Simulation summary

Sc6AlSn (space group P4/mmm), +4.5% shear strain between [001] and [100]
functional: r²SCAN
near-Fermi-level density of states (DOS, window half-width ≈ 0.2 eV): 1.685 states/eV per atom
strain-induced change in total energy: 7.520 meV atom⁻¹
τ: 2.324 GPa